First-principles data

r2SCAN gives TiTaMnNi (space group F-43m) (biaxially strained by +1% in the (001) plane) a lowest q = 0 optical phonon frequency ν_opt (minus sign if imaginary) of 169.9 cm^-1.

optB86b-vdW gives CuInSb (space group P21/m) (remark: doubtful: it includes the strain energy of another functional's geometry) an E_form of 0.06 eV per atom.

MVS predicts that SrInAs (space group P3m1) has a hole effective mass mh* harmonically averaged over directions of 0.200 m_0.

r2SCAN+SOC gives Sc2GaN3 (space group P3m1) a volume of 13.4 Å3/atom.

r2SCAN gives ordered Fe3Al0.5Ga0.5Si2 (space group I4/mmm) a density of electronic states g(E) within roughly 0.4 eV on either side of the Fermi level of 0.579 states/eV per atom, a maximum phonon frequency at Γ (simulation cell) of 453.6 cm^-1 and an E_mix (ref. Fe3AlSi2 and Fe3GaSi2, both P4/mmm) of -0.896 meV atom⁻¹.

PBEsol gives CdSnBi2 (space group I-42d) a K0 of 37 GPa.

PBEsol gives MgZn2S2Se (space group P3m1) a lowest q = 0 optical phonon frequency ν_opt (minus sign if imaginary) of 49.83 cm^-1, an average ε∞ of 5.731, a directionally averaged lattice thermal conductivity κL at 300 K of 12.95 W m-1 K-1, a lattice thermal conductivity perpendicular to the c axis at 300 K of 14.46 W m-1 K-1, a κph ∥ c at 300 K of 9.940 W m-1 K-1 and a direction-averaged lattice contribution to the thermal conductivity at 300 K with every element isotopically pure of 13.58 W m-1 K-1.

HSE06 predicts that chromium disulfide (CrS2) (space group Pa-3) has a calculated bandgap energy of 0.00 eV.

PET-OMAD-S (machine-learned potential) gives Sr4GeS5 (space group I4/mmm) a lowest q = 0 optical phonon frequency ν_opt (minus sign if imaginary) of -168.1 cm^-1.

revTPSS predicts that CsBiTe2 (space group R3m) has a calculated smallest valence-to-conduction band gap at the same k-point of 1.340 eV.

HSE06+BSE gives strontium aluminum tantalate (Sr2AlTaO6) (space group Fm-3m) (lattice parameters set to Ba2AlTaO6 values) a binding energy Eb of the lowest-energy direct exciton of 0.819 eV and a BSE refractive index at 589 nm of 2.140.

PBEsol gives MgCd2Sc6In3 (space group C2/m) a volume of 21.5 Å3/atom.

r2SCAN predicts that cubic antiperovskite Li3SH has an E_form of -1.07 eV per atom.

HSE06 predicts that CrPt2Pd (space group P4/mmm) has a magnetic moment per atom of 0.68 μB/atom.

HSE06 gives Sc3In2Al2N7 (space group R-3m) (remark: without LO-TO splitting) a top zone-centre optical mode of 735 cm^-1.

r2SCAN gives IrIn (space group Pm-3m) a volume of 16.8 Å3/atom.

mTASK gives SrB2C2 (space group I4/mcm) an average electron effective mass of 1.02 m_0.

BLYP+D3 predicts that Rb4H4TeS3 (space group Cm) has a volume of 27.4 Å3/atom.

MACE-MPA-0 (machine-learned potential) gives ordered Mg0.5Cd0.5SiS3 (space group R3) a K0 of 71 GPa.

GFN1-xTB (tight binding) gives WZ aluminum arsenide (under uniaxial strain of -2.4% in the [0001] direction) a total energy per atom referenced to zero strain of 4.634 meV atom⁻¹ and a σ_uniaxial (tensile > 0) of -2.845 GPa.

LDA gives ordered Ta0.5Nb0.5Pd (space group P4/mmm) a density of electronic states g(E) within roughly 0.2 eV on either side of the Fermi level of 0.749 states/eV per atom.

HISS gives Cd2ZrO4 (space group Imma) a calculated bandgap energy of 3.82 eV.

rVV10 gives SnZnSe2 (space group P63mc) an E_form of -0.43 eV per atom.

PBEsol gives D03-ordered triiron aluminide (biaxially strained by +3.6% in the (111) plane) a magnetic moment per atom of 1.50 μB/atom. Experimentally, unstrained Fe3Al (Fm-3m) has a saturation moment per atom of 1.3 μB.